First-principles data

crystal  system  functional  remark  result
AlMe2Cl adsorbed on β-Si3N4(0001) with 6.0 NH2 and 6.0 NH per nm²  non-dissociative adsorption, θ = 0.67 nm⁻²  RPA@PBEsol//r2SCAN+rVV10  not checked against measurements; counts from the monomer, though the vapour can be largely dimers  binding energy to the surface (negative if bound) -1.57 eV
NEt3 adsorbed on bare α-MoO3(010)  non-dissociative adsorption, θ = 0.77 nm⁻²  r2SCAN+rVV10  the gap nearly closes, so it's sensitive to the cell and method  distortion energy of the surface on adsorption 0.10 eV; deformation energy of the adsorbate 0.29 eV; interaction energy between the deformed adsorbate and the deformed surface -1.18 eV; nonlocal vdW term of the adsorption energy -0.33 eV
surface step H₂O* + Cl* → HCl* + OH* on the (111) face of iridium  -  optB88-vdW//rev-vdW-DF2  not checked against measurements  reaction energy with each species adsorbed separately 1.34 eV
low-density a-InGaZnO₄ (ρ = 5.53 g/cm³)  O atom (bonded to 2 In and 1 Ga; 3.69 Å from the defect) at interstitial H (charge -1; as a hydroxyl; nearest metals Zn at 2.4 Å, Zn at 2.6 Å, In at 2.8 Å, Zn at 3.2 Å and In at 3.3 Å)  r2SCAN meta-GGA  not checked against measurements; a learned potential made the glass; metals trap two of the electrons, and in HSE06 such forms are almost never as stable as charge +1; without the cell's charged background, about 0.2 eV higher per unit of positive charge; with the core hole its sign may differ  O 1s XPS binding energy shift (initial-state approximation) referenced to the mean of all O sites in the defect-free film -0.47 eV; initial-state chemical shift of the O 1s XPS binding energy from the same atom's defect-free value -0.16 eV
gas-phase reaction SbMe2(NEtMe) → SbMe2 + NEtMe  -  CCSD(T)//PBE0-D3(BJ)  not checked against measurements  bond dissociation enthalpy (BDE) at 298 K 224.9 kJ/mol
alpha-BeO  lithium-on-beryllium substitution, lowest-energy structure taken separately for each charge  HSEsol  not checked against measurements  transition level ε(0/1−) measured from the VBM 0.83 eV; pressure dependence of the (0/-1) level above EV, d(ET − EV)/dP -2 meV/GPa; pressure dependence of the (0/-1) level depth below EC, d(EC − ET)/dP 52 meV/GPa
Al(CH₃)Cl/Mo(321) adsorption system  -  rev-vdW-DF2  some starts fell apart, so it may be short-lived  minimum adsorbate–surface Al–Mo distance 2.60 angstrom; minimum adsorbate–surface C–Mo distance 2.54 angstrom; minimum adsorbate–surface Cl–Mo distance 2.66 angstrom; Al-C bond length of the adsorbed species 2.06 angstrom; r_max(C–H), adsorbate-internal bonds 1.12 angstrom; Al-Cl bond length of the adsorbed species 2.34 angstrom
gas-phase dissociation GaH(NMe2) → GaH + NMe2  -  ωB97M-V//ωB97X-D3(BJ)  not checked against measurements  BDE at 0 K 1.54 eV
amorphous InGaZnO_x (In/Ga/Zn molar ratio 5/1/3)  O atom (bonded to 2 In and 1 Zn; 2.92 Å from the defect) at an O vacancy holding two H (charge +2; as one H on metal and a hydroxyl; the missing O was bonded to 3 In and 1 Zn; nearest metals In at 2.1 Å, In at 2.1 Å, In at 2.6 Å, Zn at 2.7 Å and In at 3.6 Å)  r2SCAN meta-GGA  such values missed their lab check; a learned potential made the glass; includes a lasting rearrangement of the glass  oxygen-17 quadrupolar coupling C_Q 3.32 MHz; EFG tensor asymmetry 0.57
bare Ru(0001) compared with AlN(0001) (0.75 ML NH₂ and 0.25 ML NH₃ on the top-layer Al sites)  initial uptake of tricarbonyl(trimethylenemethane)ruthenium after the inhibitor 3-hexyne (100 Pa; a layer with a one-molecule gap in each cell wherever it stays), precursor pressure at the surface 10 Pa  transition-state theory on rev-vdW-DF2//r2SCAN+rVV10 (no better than guessing on published processes)  this method missed its lab check on sticking probabilities; first steps on ideal surfaces, not a film's selectivity; this approach missed its lab check on selectivity; uptake on AlN may be too low; uptake on Ru(0001) is rough  log10 of the Ru(0001)/AlN uptake rate ratio at 150 °C 4.8; log10 of the Ru(0001)/AlN uptake rate ratio at 250 °C 3.6; log10 of the Ru(0001)/AlN uptake rate ratio at 350 °C 2.8
the gas-phase reaction Sr(NH2)2 → Sr(NH2) + NH2  -  r2SCAN-D4//PBE0-D3(BJ)  not checked against measurements  bond dissociation enthalpy (BDE) at 298 K 290.3 kJ/mol
GaAs  complex formed by a gallium vacancy and a nitrogen-on-arsenic substitution, charge -1, spin 1, about Cs symmetry, nucleus: Ga with 4 As at 2.44 to 2.47 Å, 2.44 Å from the atom with the most spin, mean of 2 alike  HSE06 hybrid DFT  the isotropic part lacks core polarization  smallest-magnitude principal value of the ⁶⁹Ga hyperfine tensor -20.6 MHz; gallium-69 hyperfine parameter along the principal axis of second-strongest coupling -25.4 MHz; largest-magnitude principal value of the ⁶⁹Ga hyperfine tensor -26.9 MHz
cleavage of the Si-N bond in Si(NH₂)₃-NHSiH₃ (Si3N4 cluster model) by aqueous HF in the presence of H₃PO₄  1 M pre-complexed etchant, +3 explicit H2O, associative route  LC-ωPBE-D3(BJ)/SMD//B3LYP-D4  this method missed its lab check  G_rel of the reactant complex (RC) at 25 °C, with the infinitely separated reactants set to zero -21.0 kJ/mol; ΔG of the first intermediate (adduct) vs. separated reactants at 25 °C -85.6 kJ/mol; Gibbs free energy of the second intermediate (adduct) relative to the separated reactants at 25 °C -80.7 kJ/mol; G(TS3, Si-O forming) − G(separated reactants) at 25 °C -57.5 kJ/mol; G_rel of the 3rd intermediate (adduct, T = 25 °C, zero at isolated reactants) -101.4 kJ/mol; G_rel of the 4th intermediate (adduct, 25 °C, separated reactants as reference) -134.6 kJ/mol
bare W(110)  C atom (in CH3Al; bonded to 3 H and Al) of reacted AlMe3 (split into CH3Al (on W) and 2 × CH3 (on W)), coverage 0.88 per nm²  PBEsol ΔSCF on r2SCAN+rVV10 geometries  its lab check passed, but had no case like this; other products may be lower  binding energy Eb of the carbon 1s level with respect to the Fermi energy after calibration to one experimental line 283.57 eV
Ti-doped monoclinic HfO₂ (P21/c) with 6.25% of cation sites substituted  in-plane cell vectors of the polar phase's (001) plane scaled by +3% biaxial strain, own orientation of lowest energy, one special quasi-random Hf₃₀Ti₂O₆₄ cell  r2SCAN+rVV10  -  Q_Bader(Ti), mean 2.35 e; Q_Bader(Hf), mean 2.72 e; Q_Bader(O), mean -1.35 e
clean ruthenium (0001) versus OH-terminated amorphous HfO₂ (6.7 OH/nm²)  initial uptake of RuO4 with no inhibitor, precursor pressure at the surface 10 Pa  transition-state theory on rev-vdW-DF2//r2SCAN+rVV10 (no better than guessing on published processes)  this method missed its lab check on sticking probabilities; first steps on ideal surfaces, not a film's selectivity; one patch of a glass that a learned potential made; the limits are for a further step that takes 1 s or no time; this approach missed its lab check on selectivity; uptake on Ru(0001) may be too high  lower bound on log10 of the ratio of uptake rates, Ru(0001) to HfO₂, at 150 °C 12.6; lower bound on log10 of the ratio of uptake rates, Ru(0001) to HfO₂, at 250 °C 11.1; lower bound on log10 of the ratio of uptake rates, Ru(0001) to HfO₂, at 350 °C 10.0; upper end of the range of log10(rate on Ru(0001) / rate on HfO₂) for uptake at 150 °C 21.7; upper end of the range of log10(rate on Ru(0001) / rate on HfO₂) for uptake at 250 °C 21.0; upper end of the range of log10(rate on Ru(0001) / rate on HfO₂) for uptake at 350 °C 20.5